Computed values

| Compound | Symmetry | Case | Method | Remark | Surface formation energy [J m⁻²] |
|---|---|---|---|---|---|
| rubidium palladium fluoride (RbPdF6) | R-3m, no. 166 | (11-20) surface plane, 11.6 Å thick film | DFT (PBEsol) | - | 0.08 |
| potassium cadmium tin sulfide (K2CdSnS4) | C2, no. 5 | (100) surface plane, 17.7 Å thick film | DFT (PBEsol) | - | 0.25 |
| Sc5Ir4In intermetallic | P4/mmm, no. 123 | (110) surface plane, 4.4 Å thick film | DFT (PBEsol) | - | 1.61 |
| NpAsS | P4/nmm | (100) surface, 5.7 Å film | PBEsol+SOC | doubtful: differences from other cells or methods may come from unequal k-meshes, smearings or other settings | 1.27 |
| Co2Ni3 intermetallic | I4/mmm, no. 139 | (110) surface plane, 3.4 Å thick film | WC | doubtful: it includes the strain energy of another functional's geometry | 3.11 |
| Ba2Pt3 intermetallic | Cmce, no. 64 | (110) surface plane, 9.7 Å thick film | HSE06 hybrid DFT | doubtful: it includes the strain energy of another functional's geometry | 0.88 |
| calcium yttrium copper germanide (CaYCu2Ge2) | P-3m1, no. 164 | (11-20) surface plane, 6.3 Å thick film | WC | doubtful: it includes the strain energy of another functional's geometry | 1.55 |
| tin germanide (SnGe3) | R-3, no. 148 | (10-10) surface plane, 9.0 Å thick film | HSE06 hybrid DFT | doubtful: it includes the strain energy of another functional's geometry | 0.57 |
| Ru3GaAl2 | Cmmm | (010) surface, 6.3 Å film | SevenNet-0 (machine-learned potential) | - | 2.39 |
| Cu2HgGeSe2Te2 | Fmm2, no. 42 | (110) surface plane, 14.9 Å thick film | r2SCAN meta-GGA | - | 0.43 |
| MgPb4S4Se | Imm2 | (100) surface, 4.1 Å film | PET-MAD-S 1.6 (machine-learned potential) | - | 0.28 |
| scandium copper selenide (ScCuSe2) | P3m1, no. 156 | (11-20) surface plane, 15.5 Å thick film | rMS-RPBEl | doubtful: it includes the strain energy of another functional's geometry | 0.41 |
| MgHf4Zn5 | P4/mmm | (110) surface, 4.6 Å film | optPBE-vdW | doubtful: it includes the strain energy of another functional's geometry | 1.54 |
| Pd7Au3 intermetallic | C2/m, no. 12 | (100) surface plane, 14.0 Å thick film | optB88-vdW | doubtful: it includes the strain energy of another functional's geometry | 1.75 |
| barium cadmium sulfide (BaCdS2) | Pnma, no. 62 | (001) surface plane, 6.9 Å thick film | DFT (PBEsol) | - | 0.48 |
| Ta2WMo intermetallic | P4mm, no. 99 | (110) surface plane, 6.8 Å thick film | PET-OMAD-S (machine-learned potential) | - | 3.00 |
| AgCd2AlO4 | I-42m | (100) surface, 7.6 Å film | r2SCAN+rVV10 | - | 1.52 |
| Nb4InTe4Se4 | F-43m, no. 216 | (001) surface plane, 5.5 Å thick film | DFT (PBEsol) | - | 0.38 |
| V5Al2 intermetallic | C2/m, no. 12 | (001) surface plane, 19.9 Å thick film | PET-OMat-S (machine-learned potential) | - | 2.36 |
| TaWMo2 | P4/mmm | (110) surface, 6.7 Å film | DFT (PBEsol) | - | 3.34 |
| manganese iridium silicide (Mn2IrSi) | F-43m, no. 216 | (110) surface plane, 4.1 Å thick film | DFT (PBEsol) | - | 2.38 |
| Pb2SSe | Pmn2_1, no. 31 | (100) surface plane, 6.4 Å thick film | MACE-MPA-0 (machine-learned potential) | - | 0.38 |
| AgAl3 intermetallic | P4/nmm, no. 129 | (100) surface plane, 12.9 Å thick film | DFT-LDA | doubtful: it includes the strain energy of another functional's geometry | 1.10 |
| nickel fluoride (NiF3) | R-3, no. 148 | (11-20) surface plane, 4.8 Å thick film | HSE06 hybrid DFT | doubtful: it includes the strain energy of another functional's geometry | 0.30 |